Computed values

compound & case & theory & remark & result \\
\hline
non-crystalline In-Zn oxide of metal composition In:Zn = 1:5 & O atom (neighbours Zn at 1.93 Å (which has 4 O), Zn at 1.93 Å (4 O), In at 2.01 Å (4 O); 2.78 Å from the defect) at an O vacancy holding one H (charge +1; as H on metal; the missing O was bonded to 3 In; nearest metals In at 2.1 Å, In at 2.2 Å, In at 2.9 Å, In at 3.5 Å and Zn at 3.6 Å) & HSE06 on r2SCAN geometries & such values missed their lab check; a learned potential made the glass & ¹⁷O C_Q 5.28 MHz; electric field gradient asymmetry parameter 0.35 \\
amorphous mixed oxide of indium, gallium and zinc in the atomic proportions 3:1:1 & O atom (bonded to 2 In, 1 Ga and 1 Zn; 2.90 Å from the defect) at an O vacancy (charge +2; the missing O was bonded to 2 In, 1 Ga and 1 Zn; nearest metals Zn at 2.1 Å, In at 2.4 Å, Ga at 2.5 Å, In at 2.7 Å and Zn at 3.3 Å) & LAK on r2SCAN geometries & such values missed their lab check; a learned potential made the glass; includes a lasting rearrangement of the glass & ¹⁷O C_Q 3.23 MHz \\
non-crystalline In-Zn oxide of metal composition In:Zn = 1:3 & O atom (neighbours Zn at 1.98 Å (which has 3 O), Zn at 1.98 Å (4 O), Zn at 2.00 Å (4 O), In at 2.13 Å (6 O); 3.24 Å from the defect) at interstitial H (charge -1; as H on metal; nearest metals Zn at 1.6 Å, Zn at 1.7 Å, Zn at 2.6 Å, Zn at 2.6 Å and Zn at 2.8 Å) & HSE06 on r2SCAN geometries & such values missed their lab check; a learned potential made the glass; usually not the lowest form at this charge; includes a lasting rearrangement of the glass & ¹⁷O C_Q -1.53 MHz; electric field gradient asymmetry parameter 0.72 \\
low-density amorphous InGaZnO4 (4.75 g/cm³) & O atom (neighbours Zn at 1.90 Å (which has 4 O), Zn at 1.91 Å (3 O), In at 2.03 Å (6 O); 2.78 Å from the defect) at interstitial H (charge -1; as H on metal; nearest metals Zn at 1.7 Å, In at 1.9 Å, In at 3.4 Å, Zn at 3.5 Å and Ga at 3.5 Å) & HSE06 on r2SCAN geometries & such values missed their lab check; a learned potential made the glass; usually not the lowest form at this charge; includes a lasting rearrangement of the glass & ¹⁷O C_Q 5.18 MHz; electric field gradient asymmetry parameter 0.02 \\
non-crystalline In-Ga oxide of metal composition In:Ga = 1:1 & O atom (bonded to 2 In and 2 Ga at 1.88 to 2.31 Å), no defects, quench #2 & r2SCAN meta-GGA & such values missed their lab check; a learned potential made the glass & ¹⁷O C_Q -2.82 MHz; electric field gradient asymmetry parameter 0.59 \\
amorphous mixed oxide of indium, gallium and zinc in the atomic proportions 3:1:2 & O atom (bonded to 1 Ga and 3 Zn; 3.49 Å from the defect) at interstitial H (charge -1; as H on metal; nearest metals Zn at 1.7 Å, In at 2.0 Å, Ga at 2.9 Å, Zn at 2.9 Å and Zn at 3.2 Å) & r2SCAN meta-GGA & such values missed their lab check; a learned potential made the glass; usually not the lowest form at this charge; the sign means little, as η is near 1 & ¹⁷O C_Q -3.32 MHz; electric field gradient asymmetry parameter 0.94 \\
amorphous mixed oxide of indium, gallium and zinc in the atomic proportions 5:1:6 & O atom (bonded to 1 In and 3 Zn; 3.92 Å from the defect) at interstitial H (charge -1; as a hydroxyl; nearest metals In at 2.2 Å, Zn at 2.4 Å, Zn at 2.5 Å, In at 2.5 Å and In at 2.9 Å) & HSE06 on r2SCAN geometries & such values missed their lab check; a learned potential made the glass; metals trap two of the electrons, and in HSE06 such forms are almost never as stable as charge +1; includes a lasting rearrangement of the glass & ¹⁷O C_Q 4.24 MHz \\
non-crystalline In-Ga oxide of metal composition In:Ga = 3:1 & O atom (bonded to 4 In; 2.88 Å from the defect) at an O vacancy (charge 0; the missing O was bonded to 3 In; nearest metals In at 1.8 Å, In at 2.2 Å, In at 2.3 Å, In at 2.8 Å and Ga at 3.8 Å) & LAK on r2SCAN geometries & such values missed their lab check; a learned potential made the glass & ¹⁷O C_Q 3.42 MHz \\